{"formula": "Zn2SSe", "sg": "P3m1, No. 156", "case": "-0.5% (0001) biaxial strain", "xc": "PBE+D3(BJ)", "strain energy [meV per atom]": 0.617, "mean in-plane stress σ_∥ (positive = tensile) [GPa]": -0.710}
{"formula": "GaIn2N3", "sg": "P-3m1, No. 164", "case": "+3% biaxial strain in (0001), no Poisson relaxation", "xc": "PBEsol", "remark": "doubtful", "strain energy [meV per atom]": 27.09}
{"formula": "zinc-blende ZnS", "case": "+1.6% (001) biaxial strain", "xc": "SevenNet-l3i5 (machine-learned potential)", "strain energy [meV per atom]": 2.510, "mean in-plane stress σ_∥ (positive = tensile) [GPa]": 1.230}
{"formula": "fluorite-type PtGa2", "sg": "Fm-3m", "case": "+1% biaxial strain in the (110) plane", "xc": "PET-OMAD-S (machine-learned potential)", "strain energy [meV per atom]": 1.562, "mean in-plane stress σ_∥ (positive = tensile) [GPa]": 1.330}
{"formula": "Al2BAs3", "sg": "I-4m2, No. 119", "case": "-1% (110) biaxial strain", "xc": "PBEsol", "strain energy [meV per atom]": 1.854, "mean in-plane stress σ_∥ (positive = tensile) [GPa]": -1.470}
{"formula": "sphalerite zinc telluride", "case": "-0.5% (001) biaxial strain", "xc": "PET-OMAD-S (machine-learned potential)", "strain energy [meV per atom]": 0.289, "mean in-plane stress σ_∥ (positive = tensile) [GPa]": -0.328}
{"formula": "lithium borocarbide", "sg": "P63/mmc, No. 194", "case": "+1% strain along [1-100], no Poisson relaxation", "xc": "PBE", "strain energy [meV per atom]": 1.406, "longitudinal stress in uniaxial tension (+) or compression (−) [GPa]": 6.213}
{"formula": "GaInN2", "sg": "P3m1, No. 156", "case": "-3% (0001) biaxial strain", "xc": "LDA", "strain energy [meV per atom]": 23.85, "mean in-plane stress σ_∥ (positive = tensile) [GPa]": -10.08}
{"formula": "alpha-calcium difluoride", "case": "+1% (111) biaxial strain", "xc": "PET-OMat-S (machine-learned potential)", "strain energy [meV per atom]": 1.044, "mean in-plane stress σ_∥ (positive = tensile) [GPa]": 1.178}
{"formula": "3R-CaSi2", "sg": "R-3m", "case": "-2.4% uniaxial strain along [1-100]", "xc": "PET-OMat-S (machine-learned potential)", "strain energy [meV per atom]": 4.410, "longitudinal stress in uniaxial tension (+) or compression (−) [GPa]": -2.604}
{"formula": "Ta", "sg": "Im-3m", "case": "-1.5% biaxial strain in the (001) plane", "xc": "PET-MAD-S 1.6 (machine-learned potential)", "strain energy [meV per atom]": 2.730, "mean in-plane stress σ_∥ (positive = tensile) [GPa]": -1.718}
{"formula": "NaCl-type lithium iodide", "case": "+2% strain along [001], no Poisson relaxation", "xc": "PBEsol", "strain energy [meV per atom]": 1.146, "longitudinal stress in uniaxial tension (+) or compression (−) [GPa]": 0.771}